First-principles data

Hg9Cd3Mg3P2Te13 in #1, two solute atoms far from each other
functional: PBEsol
remark: doubtful
pair interaction energy (negative = attractive): -0.315 eV

intermetallic Mo4Cr3 in #65, W_Mo defect (14-fold site), site fraction 1/16
functional: HSE06
density of states within about 0.4 eV of the Fermi energy: 0.630 states/eV per atom

cubic ZnS
functional: HSE06
calculated maximum bandgap in the neighbourhood of the Fermi energy: 3.396 eV
calculated HOMO-LUMO energy gap ΔE_HL: 3.396 eV
observed: band gap = 3.84 eV (β, zincblende)

Hf5Ti3Ru2 in P1
functional: r2SCAN
heat of formation: -0.29 eV per atom

Pd9GaSn2 in P4/mmm, Zn substituting for Pd (site 4 of 4), 11.1% Zn
functional: AM05
density of states within about 0.4 eV of the Fermi energy: 0.285 states/eV per atom

YAuSi in Pnma
functional: SevenNet-0 (machine-learned potential)
remark: without LO-TO splitting
ω_max(Γ): 284 1/cm

Sc2Ba2Sb2P in #139
functional: MACE-MPA-0 (machine-learned potential)
elastic tensor component C44: 15.50 GPa
Hill-averaged Poisson ratio: 0.240
polycrystalline P-wave velocity: 3.878 km s⁻¹
transverse acoustic velocity v_T in polycrystalline form: 2.269 km s⁻¹
Debye temperature from elastic wave velocities: 236.3 K

HfZrTiNi4AsP3 in Pm
functional: SevenNet-0 (machine-learned potential)
transverse acoustic velocity v_T in polycrystalline form: 2.778 km s⁻¹
Debye temperature from elastic wave velocities: 379.3 K

BaSrPdAg in F-43m, neutral Ba vacancy, 32-atom cell
functional: LDA
density of states within about 0.4 eV of the Fermi energy: 0.462 states/eV per atom

iridium indium oxide IrInO4 in #13
functional: PBEsol
Debye temperature from elastic wave velocities: 405.4 K

ZrTiPd in I4mm, Sc substituting for Ti, 1 in 9
functional: PBEsol
substitution energy E_sub: -0.09 eV

MnIrCl6 in C2, sheet, 1 layer
functional: LDA
valence band maximum below the vacuum level: 6.31 eV

(100)-oriented W2VGeSi5 surface in #42, thickness t = 9.0 Å
functional: r2SCAN
density of states within about 0.2 eV of the Fermi energy: 0.656 states/eV per atom

intermetallic CuSn4 in #125
functional: HSE06
remark: doubtful: it includes the strain energy of another functional's geometry
heat of formation: 0.09 eV per atom

ZrHf3S7Se in #156, neutral V_S defect (site 3 of 7), 36-atom simulation cell, with respect to the elemental phases
functional: rVV10
E_form: 3.60 eV

Ga4Pd2CaSrSi2 in #5
functional: r2SCAN
heat of formation: -0.61 eV per atom

ordered Cd0.5Hg0.5Te in #6
functional: r2SCAN
cell parameter a: 8.038 Å
lattice constant b: 4.645 Å
cell length c: 11.37 Å

Ti6Ge2Si in #157, neutral V_Ge defect, 54-atom simulation cell, with respect to the elemental phases
functional: MS-B86bl
remark: doubtful: it includes the strain energy of another functional's geometry
E_form: 3.76 eV

NiAl2O4 in Fd-3m, As substituting for Al, 25% As
functional: r2SCAN
density of states within about 0.4 eV of the Fermi energy: 0.150 states/eV per atom
spin polarization near the Fermi level: -93.49 %
total spin magnetic moment of the cell: 4 μ_B
highest spin magnetic moment among all atomic sites: 1.646 μ_B

ordered In0.25Ga0.75S in #160, neutral Ga_i defect, 32-atom simulation cell, with respect to the elemental phases
functional: rVV10
E_form: 1.48 eV

intermetallic Mn3Fe3Co in #160
functional: MEAM (force field)
remark: not the ground state
mean atomic volume: 11.9 Å³/atom

(0001)-oriented intermetallic Pd2Sn3 surface in #194, thickness t = 19.5 Å
functional: r2SCAN+SOC
density of states within about 0.2 eV of the Fermi energy: 0.420 states/eV per atom

Al7P2As3Sb2 in #160, neutral Al_As defect (site 1 of 3), 56-atom simulation cell, with respect to the elemental phases
functional: r2SCAN
remark: doubtful
E_form: 3.79 eV

intermetallic CaAuAgIn in #216
functional: SG4
mean atomic volume: 20.6 Å³/atom

(001)-oriented intermetallic V2Mo13 surface in #2, thickness t = 12.7 Å
functional: BLYP
remark: doubtful: it includes the strain energy of another functional's geometry
surface formation energy: 2.65 J m⁻²

yttrium cobalt antimonide YCoSb2 in #129
functional: HSE06
remark: doubtful: it includes the strain energy of another functional's geometry
heat of formation: -0.72 eV per atom

intermetallic CoCuSn4 in #166
functional: HSE06
calculated energy band gap: 0.00 eV

scandium niobium oxide Sc6NbO12 in #148, neutral V_Sc defect, 38-atom host supercell
functional: HSE06
density of states within about 0.4 eV of the Fermi energy: 0.266 states/eV per atom

Zr2V3Al in R-3m
functional: r2SCAN+SOC
density of states within about 0.4 eV of the Fermi energy: 1.483 states/eV per atom

Mg2GeO4 in #74, Nb_Ge defect, site fraction 1/4
functional: r2SCAN+D3(BJ)
calculated maximum bandgap in the neighbourhood of the Fermi energy: 2.705 eV
calculated HOMO-LUMO energy gap ΔE_HL: 0.460 eV
observed: Mg2GeO4 (spinel, Fd-3m): optical gap = 5.1 eV (film, spectroscopic ellipsometry)

strontium copper platinum germanide SrCuPtGe2 in #119, (100) surface, thickness t = 6.4 Å
functional: PBEsol
E_vac − E_F: 3.77 eV

α-Co2Si, Mn_Co defect (site 1 of 2), site fraction 1/16
functional: r2SCAN
density of states within about 0.4 eV of the Fermi energy: 0.532 states/eV per atom
spin polarization near the Fermi level: -22.48 %
total spin magnetic moment of the cell: 15.12 μ_B
highest spin magnetic moment among all atomic sites: 3.194 μ_B